DFT results

At the PBE0-D3(BJ)//ωB97X-D3(BJ) level, the gas-phase ion-pair formation e⁻ + MoO(NMe2) → Mo(NMe2)⁺ + O⁻ + e⁻ (remark: not checked against measurements) shows a 0 K thermochemical threshold energy of 11.18 eV.
At the B2GP-PLYP-D3(BJ)//ωB97X-D3(BJ) level, the gas-phase dissociative electron attachment e⁻ + ZrCp(NMe2) → ZrCp⁻ + NMe2 (remark: not checked against measurements) shows a 0 K thermochemical threshold energy of 3.34 eV.
At the r2SCAN-D4//ωB97X-D3(BJ) level, the process OsOF(g) + e⁻ → OsO(g) + F⁺(g) + 2e⁻ (remark: not checked against measurements; a ground state's spin is unsure; lacks the spin-orbit correction) shows a 0 K thermochemical threshold energy of 22.93 eV.
At the ωB97M-V//ωB97X-D3(BJ) level, gas-phase CO⁺ formation via e⁻ + Fe(CO)2(NO) → Fe(CO)(NO) + CO⁺ + 2e⁻ (remark: not checked against measurements; spin-contaminated) shows a 0 K thermochemical threshold energy of 15.31 eV.
At the PBE0-D3(BJ)//ωB97X-D3(BJ) level, the gas-phase dissociative electron attachment e⁻ + InH2(NMe2) → InH(NMe2) + H⁻ (remark: not checked against measurements) shows a 0 K thermochemical threshold energy of 2.35 eV.
According to B2GP-PLYP-D3(BJ)//ωB97X-D3(BJ), the reaction CdI2(g) + e⁻ → CdI(g) + I⁻(g) (remark: not checked against measurements) has a 0 K thermochemical threshold energy of -0.06 eV.
At the CCSD(T)//ωB97X-D3(BJ) level, dissociative electron attachment to gas-phase N(OH) giving OH⁻ and N (remark: not checked against measurements) shows a 0 K thermochemical threshold energy of 1.14 eV.
According to ωB97M-V//ωB97X-D3(BJ), the dipolar dissociation (DD) channel e + SnOCl2 → Cl⁻ + [SnOCl]⁺ + e (gas phase, rearranged cation) (remark: not checked against measurements) has a 0 K thermochemical threshold energy of 7.79 eV.
According to r2SCAN-D4//ωB97X-D3(BJ), the gas-phase dissociative ionization e⁻ + MoCl2(NMe2) → MoCl(NMe2) + Cl⁺ + 2 e⁻ (remark: not checked against measurements) has a 0 K thermochemical threshold energy of 17.37 eV.
At the B2GP-PLYP-D3(BJ)//ωB97X-D3(BJ) level, the gas-phase dissociative ionization e⁻ + Os(OH)4 → Os(OH)3 + OH⁺ + 2 e⁻ (remark: not checked against measurements; a ground state's spin is unsure) shows a 0 K thermochemical threshold energy of 16.05 eV.
At the PBE0-D3(BJ)//ωB97X-D3(BJ) level, the gas-phase dissociative electron attachment e⁻ + InH3(AsH3) → InH2(AsH3) + H⁻ (remark: not checked against measurements) shows a 0 K thermochemical threshold energy of 2.37 eV.
According to B2GP-PLYP-D3(BJ)//ωB97X-D3(BJ), the gas-phase dissociative electron attachment e⁻ + dmap → (CH3)2NCH2C(O)CH3 + H⁻ (parent molecule: 1-dimethylamino-2-propoxyl radical) (remark: not checked against measurements) has a 0 K thermochemical threshold energy of -0.05 eV.